Task: estimate the hybrid DFT (HSE06) result for neutral N<sub>i</sub> in Ca<sub>3</sub>Li<sub>4</sub>Si<sub>2</sub>N<sub>6</sub> (space group No. 12) (cell size N<sub>atoms</sub> = 30).
Answer: computed largest E<sub>g</sub> near the Fermi energy 2.326 eV, computed E<sub>LUMO</sub> − E<sub>HOMO</sub> 2.326 eV, total spin moment per cell 1 μ_B and largest single-site spin moment (m<sub>max</sub>) 0.251 μ_B

Q: What does TPSS give for neutral Ga<sub>Al</sub> (site 3 of 3) in Al<sub>5</sub>GaP<sub>6</sub> (space group No. 115) (cell size N<sub>atoms</sub> = 48)?
A: The computed largest E<sub>g</sub> near the Fermi energy is 1.631 eV and the computed E<sub>LUMO</sub> − E<sub>HOMO</sub> is 1.631 eV.

Task: estimate the HSE06+SOC result for hexagonal La2O3 (space group P-3m1).
Answer: computed largest E<sub>g</sub> near the Fermi energy 5.387 eV and computed E<sub>LUMO</sub> − E<sub>HOMO</sub> 5.387 eV
Experimentally, La2O3 (P-3m1) has a band gap of 6.0 eV (indirect, approximate).

Task: estimate the PBE0-1/3 result for ordered Ba<sub>0.25</sub>Sr<sub>0.75</sub>S (space group No. 65).
Answer: computed largest E<sub>g</sub> near the Fermi energy 4.577 eV and computed E<sub>LUMO</sub> − E<sub>HOMO</sub> 4.577 eV

Task: estimate the DFT-PBEsol result for FeRb<sub>2</sub>I<sub>4</sub> (space group No. 4).
Answer: computed largest E<sub>g</sub> near the Fermi energy 0.840 eV and computed E<sub>LUMO</sub> − E<sub>HOMO</sub> 0.000 eV

Task: estimate the hybrid DFT (HSE06) result for K substituting for La in LiLa2FeO6 (space group R-3) (1 in 8) (remark: not the ground state).
Answer: computed largest E<sub>g</sub> near the Fermi energy 1.925 eV, computed E<sub>LUMO</sub> − E<sub>HOMO</sub> 0.000 eV, total spin moment per cell 14 μ_B and largest single-site spin moment (m<sub>max</sub>) 2.700 μ_B

Task: estimate the DFT (r2SCAN) result for N<sub>S</sub> in TiHfS<sub>2</sub>Se<sub>2</sub> (space group No. 12) (1 out of 12).
Answer: computed largest E<sub>g</sub> near the Fermi energy 0.237 eV and computed E<sub>LUMO</sub> − E<sub>HOMO</sub> 0.000 eV

Q: What does LMBJ give for neutral Vac<sub>O</sub> (site 1 of 3) in yavapaiite-type ZrBaP<sub>2</sub>O<sub>8</sub> (cell size N<sub>atoms</sub> = 36)?
A: The computed largest E<sub>g</sub> near the Fermi energy is 4.441 eV and the computed E<sub>LUMO</sub> − E<sub>HOMO</sub> is 4.441 eV.